formula, case, method, remark, result
amorphous In-Ga oxide (In:Ga = 1:1), "O atom (bonded to 3 In and 1 Ga; 3.85 Å from the defect) at an O vacancy holding two H (charge 0; as two H on metals; the missing O was bonded to 2 In and 2 Ga; nearest metals Ga at 2.2 Å, Ga at 2.2 Å, In at 2.3 Å, In at 2.8 Å and In at 3.4 Å)", HSE06 on r²SCAN geometries, such values missed their lab check; a learned potential made the glass, oxygen-17 quadrupolar coupling C_Q 2.42 MHz
nitrided SiO2 layer on (11-20)-oriented 4H-SiC, C atom (bonded to 1 C at 1.67 Å and 3 Si at 1.93 to 1.94 Å; bonded to the added C; 5.1 Å into the 4H-SiC from the interface) at C on Si's site (charge 0; 3.7 Å into the 4H-SiC from the interface) in a stack, HSE06 ΔSCF, atoms' shifts narrowly missed their lab check; one small model of the interface, C 1s core-level shift (CLS) referenced to the same atom in the defect-free cell 0.67 eV